- hexagonal diamond Si (P63/mmc), (0001) surface, 12.7 Å film, hydrogen-capped: DFT-PBE calculated smallest direct gap 1.260 eV [measured: bulk Si (diamond structure, Fd-3m): smallest direct gap = 3.35 eV (at Gamma point)]
- ZnSe, (110) film, about 10 Å thick, with O for the outermost Se: HSE06@PBE calculated smallest direct gap 1.371 eV
- greenockite (cadmium sulfide), (10-10)-oriented surface, 7.2 Å film: PBE0@PBE calculated smallest direct gap 3.240 eV [measured: bulk CdS (P63mc): band gap = 2.5 eV (298 K)]
- ordered AlP0.2As0.8 (Imm2, No. 44), (100)-oriented surface, 8.0 Å film: HSE06@PBE calculated smallest direct gap 1.953 eV